{"formula": "Fe1 Nb2 S6", "sg": "C2/m, no. 12", "case": "nanosheet, 2 layers", "xc": "HSE", "computed Eg [eV]": 0.00}
{"formula": "Mg4ZnSn3", "sg": "P4/mmm", "case": "(110) surface, 4.5 Å film", "xc": "HISS", "computed Eg [eV]": 0.00}